DFT results

Nb4V2C3N3 (space group P3m1), +1% biaxial strain in the (11-20) plane by DFT (PBEsol) => electronic density of states near the Fermi level (within about 0.4 eV) 0.518 states/eV per atom, elastic strain energy 3.496 meV/atom, mean biaxial stress (tension positive) 5.324 GPa
Mo6AgS8 Chevrel phase, uniaxial [1-100] strain of +1.5%, laterally clamped by GFN1-xTB (tight binding) => electronic density of states near the Fermi level (within about 0.4 eV) 0.770 states/eV per atom, elastic strain energy 1.071 meV/atom, uniaxial stress (+ tensile, − compressive) 1.107 GPa
NiNb2Se6 (space group #136) by DFT (PBE) => electronic density of states near the Fermi level (within about 0.4 eV) 0.610 states/eV per atom
Fe3Co4Pt5 (space group #47) by DFT-LDA => electronic density of states near the Fermi level (within about 0.4 eV) 0.999 states/eV per atom, electron spin polarization in an energy window around EF -46.50 %, highest spin moment of any atom 2.978 Bohr magnetons